Calculated properties

Substitutional C on the Mg site in MgZn3Se4 (P-43m) (ordered alloy) was studied in r2SCAN with HSE06 band edges, where its most positive stable charge state equals 2 e. Within optB88-vdW//rev-vdW-DF2, the reaction Rh(acac)(cod)* → Rh(CH3C(O)CHC(CH2)O)(cod)* + H* on Rh(211) precovered with 5.6 Al per nm² (1.78 nm² cell, acac: acetylacetonate, cod: 1,5-cyclooctadiene) (remark: the same calculation in rev-vdW-DF2 missed its lab check on clean surfaces' barriers; the clean surface was searched harder than the layer) is found to have a transition-state destabilisation relative to the clean surface, both energies referenced to the gas (positive = less stable) of 0.20 eV. Within RPBE//rev-vdW-DF2, the reaction Al(CH3)Cl* → Al(CH3)* + Cl* on Al/Cu-terminated θ-CuAl2(101) (remark: this method puts whole depositions too far uphill) is found to have a reaction energy for separately adsorbed reactants and products of -0.06 eV. The recoil ejection of OH from the surface of amorphous SiO2 with 2.1 OSiMe3 and 2.1 OH groups per nm² (single trajectory, recoil energy 8.33 eV, whole OH group kicked along the outward surface normal, 1 O–Si bond to the surface, group's O atom 4.09 Å below the topmost atom, 1.45 nm² cell, 0 K) was studied in r2SCAN molecular dynamics (remark: may be off, as the trajectory didn't conserve energy well; a learned potential made the glass), where its OH kinetic energy perpendicular to the surface at 200.13 fs equals 0.02 eV, its OH kinetic energy perpendicular to the surface at 288.63 fs equals 0.04 eV, its OH kinetic energy perpendicular to the surface at 366.63 fs equals 0.04 eV, its OH kinetic energy perpendicular to the surface at 428.13 fs equals 0.07 eV, its OH kinetic energy perpendicular to the surface at 486.63 fs equals 0.06 eV and its OH kinetic energy perpendicular to the surface at 557.13 fs equals 0.04 eV. Within PBEsol ΔSCF on r2SCAN+rVV10 geometries, a C atom (bonded to 3 H and O; one of 3 alike) of intact adsorbed Si(nPr)(OMe)3 on pristine molybdenum (110) substrate (surface coverage 0.65 nm⁻²) (remark: not checked against measurements; at best metastable, as a reacted form is lower) is found to have a core-level C 1s binding-energy shift (relative to C bonded to 3 H and O in gaseous Si(nPr)(OMe)3, a mean over 3 such atoms, after adding the adsorbate-free surface's work function) of -0.77 eV. A Zn atom (bonded to 4 O; 3.42 Å from the defect) at an O vacancy with one H 2.2 Å away (charge -1; as H on metal; the missing O was bonded to 2 In and 2 Ga; the metals nearest to the vacant site are In at 1.5 Å, Zn at 1.7 Å, In at 2.3 Å, Ga at 2.8 Å and Ga at 3.7 Å) in amorphous In-Ga-Zn oxide (In:Ga:Zn = 4:2:3) was studied in r²SCAN (remark: such values missed their lab check; a learned potential made the glass; metals trap two of the electrons, and in HSE06 such forms are almost never as stable as charge +1), where its C_Q(⁶⁷Zn) equals -25.2 MHz and its EFG asymmetry parameter η equals 0.28. The N self-interstitial in c-BN (net magnetization 1 μB (q = 0), 0 μB (q = -1)) was studied in r²SCAN (remark: this method missed its lab check), where its acceptor ionization energy (0/-) equals 2.79 eV and its E_CBM - E(0/-) equals 2.20 eV. Within LAK on r2SCAN geometries, an O atom (bonded to 1 In, 1 Ga and 1 Zn; to 1 In, 1 Ga and 2 Zn without the defect; 1.75 Å from the defect) at interstitial H (charge -1; as a hydroxyl; nearest metals Zn at 2.6 Å, Zn at 2.6 Å, Zn at 2.6 Å, Ga at 2.6 Å and Zn at 2.8 Å) in non-crystalline In–Ga–Zn oxide with [In]:[Ga]:[Zn] = 1:3:6 (remark: such values missed their lab check; a learned potential made the glass; it may ionize in a larger cell; metals trap two of the electrons, and in HSE06 such forms are almost never as stable as charge +1; includes a lasting rearrangement of the glass; the sign means little, as η is near 1) is found to have a ¹⁷O QCC (C_Q) of -1.67 MHz. Within PBE0-D3(BJ)/SMD//B3LYP-D4 with no outer waters, the aqueous conversion of [Fe(C7H5O2)(H2O)5]²⁺ (octahedral, sextet, ligand bound by 1 carboxyl O) to [Fe(C7H6O2)(OH)(H2O)4]²⁺ (octahedral, sextet, ligand bound by 1 carboxyl O, protonated at carboxyl O) (balanced by liquid water; ligand, in any protonation state: benzoate) (remark: not checked against measurements) is found to have a ΔG°(25 °C) of 2.1 kJ mol⁻¹. Within PBEsol on HSE06 geometries, a complex of substitutional Sc on the Ga site and a vacancy on the Ga sublattice in hexagonal GaN (charge -2, spin 1/2, about C1 symmetry, nucleus: N with 3 Ga at 1.92 to 1.93 Å, with the most spin) is found to have a ¹⁴N isotropic hyperfine coupling constant of 23.9 MHz, a dipolar hyperfine coupling T of ¹⁴N (A∥ = A_iso + 2T) of 28.4 MHz, a quadrupolar coupling constant CQ for nitrogen-14 of 2.18 MHz and a N↑ − N↓ in the atom's Voronoi cell of 0.624 electrons. Within PBEsol on HSE06 geometries, a complex of Bi on a lattice site and Te on a lattice site in c-Si (charge 0, spin 1/2, about C3v symmetry, nucleus: Te with 3 Si at 2.57 to 2.58 Å and 1 Bi at 3.21 Å, part of the defect, 2.57 Å from the atom with the most spin) (remark: probably depends on the cell's size; the isotropic part lacks core polarization; in a test radical the isotropic part was over 25% off the all-electron value) is found to have a ¹²⁵Te isotropic hyperfine coupling constant A_iso of -1426 MHz and an anisotropic ¹²⁵Te hyperfine constant b (A∥ = a + 2b) of -35.7 MHz. Within PBEsol with a finer k-mesh on r2SCAN+rVV10 geometries, a shorted capacitor of monoclinic (P21/c) Hf0.5Zr0.5O2 (001) between O-ended RuO2(100) electrodes (8 cation planes thick, ordered alloy, clamped to the polar phase's lattice, twofold axis a along the polar phase's long axis, rutile RuO2 strained to fit the film, abrupt single-domain model) (remark: not checked against measurements; an energy is sensitive to spin; the reference film became distorted at an interface) is found to have a total energy referenced to the corresponding polar-phase capacitor of -2 meV per formula unit. An ordered monolayer of the thiol C10H5F17S (R-SH → RS* + ½ H2, R = 1H,1H,2H,2H-perfluorodecyl) on bare β-Mo2N-type tetragonal W2N(001) (3.64 × 10¹⁴ molecules/cm², 2 per cell) was studied in BEEF-vdW on rev-vdW-DF2 geometries (remark: this kind of calculation missed its lab check; such changes were mostly too negative), where its ΔWF upon coating equals 0.30 eV. the gas-phase formation of Si(NH2)4 and CH3OH from Si(NH2)3(OCH3) and NH3 by protonolysis was studied in ωB97M-V//ωB97X-D3(BJ) (remark: this method missed its lab check on activation energies), where its enthalpy barrier at 298 K with respect to the free reactants on the singlet potential energy surface equals 110.9 kJ mol⁻¹. substitutional Zn on the Si site near the a-SiO2/a-InGaZnO4 interface, model 2 (a-SiO2 side, 1.6 Å from interface 2, site with 4 O nearest neighbors) was studied in HSE (remark: one site in one model), where its net spin moment of the cell at charge 0 equals 0.00 μB, its d(Zn–O), shortest bond of the Zn atom, q = 0 equals 1.824 angstrom and its atomic charge of Zn in the intrinsic atomic orbital basis, charge state 0 equals 1.52 e. the oxygen vacancy with an added nitrogen atom near the interface of HfO2 deposited on GaN(0001) (a-HfO2/GaN(0001) Ga-face, interface 1, 0.8 Å into the a-HfO2) was studied in HISS (remark: one site in one model; not checked against measurements), where its N binding energy at fixed charge state q = -1 (free-atom reference, positive = bound) equals 8.59 eV. P on Si's site next to Y on Zr's site in ZrSiO4 (I41/amd) (charge 0, C2v symmetry, local vibrational mode: the only one) was studied in r²SCAN (remark: may lie within the host's longitudinal optical band), where its mode kinetic energy fraction on the defect P equals 0.28, its fraction of the mode's kinetic energy on an O atom 1.53 Å from the defect's P (larger fraction of 2 such atoms) equals 0.13, its fraction of the mode's kinetic energy on an O atom 1.53 Å from the defect's P (smaller fraction of 2 such atoms) equals 0.13, its fraction of the mode's kinetic energy on an O atom 1.54 Å from the defect's P (larger fraction of 2 such atoms) equals 0.07, its fraction of the mode's kinetic energy on an O atom 1.54 Å from the defect's P (smaller fraction of 2 such atoms) equals 0.07 and its vibration angle of the defect's P atom with respect to the c-axis equals 0 deg. Al on Zr's site next to La on Zr's site in HfZrO4 (Pc) (polar orthorhombic phase, Hf and Zr in alternate (001) planes, charge -1, spin 1/2, about C1 symmetry, nucleus: Hf with 7 O at 2.05 to 2.30 Å, 2.14 Å from the atom with the most spin) was studied in HSE (remark: this charge is never the stable one), where its N↑ − N↓ in the atom's Voronoi cell equals 0.005 electrons, its atomic p spin population ρp (PAW sphere) equals 0.001 electrons and its atomic d spin population ρd (PAW sphere) equals 0.002 electrons. An O atom (bonded to 1 In and 2 Ga; 3.40 Å from the defect) at an O vacancy holding two H (charge 0; as two H on metals; the missing O was bonded to 3 In and 1 Ga; nearest metals In at 1.9 Å, In at 2.1 Å, Ga at 2.4 Å, In at 2.5 Å and In at 3.9 Å) in amorphous In-Ga mixed oxide with a molar In-to-Ga ratio of 1:1 was studied in r²SCAN (remark: not checked against measurements; a learned potential made the glass; with the core hole its sign may differ), where its initial-state contribution to the O 1s binding energy shift from the average over O atoms in the defect-free film equals 0.37 eV and its initial-state chemical shift of the O 1s XPS binding energy from the same atom's defect-free value equals 0.08 eV. An O atom (bonded to 4 In; 3.45 Å from the defect) at an O vacancy with one H 3.3 Å away (charge -1; as H on metal; the missing O was bonded to 3 In; the metals nearest to the vacant site are In at 1.4 Å, In at 1.9 Å, In at 2.3 Å, In at 3.1 Å and In at 3.8 Å) in amorphous In2O3 was studied in HSE06 on r2SCAN geometries (remark: such values missed their lab check; a learned potential made the glass; metals trap two of the electrons, and in HSE06 such forms are almost never as stable as charge +1), where its ¹⁷O QCC (C_Q) equals 3.88 MHz. Within HSE06-D3//r2SCAN+rVV10, CO adsorbed on bare tetragonal SrTiO3(001), SrO-ended (coverage 0.83 per nm², intact) (remark: the real surface's reconstruction is left out; a bond of the surface opens) is found to have an Ead (negative values indicate attraction to the surface) of -1.26 eV. polar orthorhombic (Pca21) ZrO2 with Ba on 6.25% of the cation sites and Nb on 12.5% of the cation sites (stress-free, one quasi-random Zr26Nb4Ba2O64 cell, uniform polarization reversal through the tetragonal structure) was studied in r²SCAN (remark: the same calculation in r2SCAN+rVV10 missed its lab check; real films switch at far lower fields), where its forward intrinsic coercive field (maximum-slope estimate from the switching path) equals 7.9 MV/cm and its backward-switching intrinsic Ec, from the steepest gradient of the energy–polarization path equals 9.3 MV/cm. the ligand redistribution SiHCl(CH3)2(g) + BH3(g) → SiH2ClCH3(g) + BH2CH3(g) was studied in ωB97M-V//ωB97X-D3(BJ), where its Eckart tunneling coefficient of the highest-lying transition state at 100 °C equals 1, its Eckart tunneling coefficient of the highest-lying transition state at 200 °C equals 1, its Eckart tunneling coefficient of the highest-lying transition state at 300 °C equals 1 and its Eckart tunneling coefficient of the highest-lying transition state at 400 °C equals 1. Within HSE06 ΔSCF on r2SCAN geometries, a Ga atom (neighbours O at 1.90, 1.94, 1.96, 1.96 and 1.98 Å; nearest metal Ga at 2.88 Å; 2.7 Å from the defect) at an O vacancy (charge +2; the missing O was bonded to 4 Ga; nearest metals Ga at 2.0 Å, Ga at 2.1 Å, Ga at 2.5 Å, Ga at 2.7 Å and Ga at 3.1 Å) in amorphous Ga2O3 (remark: not checked against measurements; a learned potential made the glass; without the cell's charged background, about 0.2 eV higher per unit of positive charge) is found to have a Ga 2p chemical shift in binding energy, referenced to the average of all Ga sites in the defect-free film of 0.19 eV.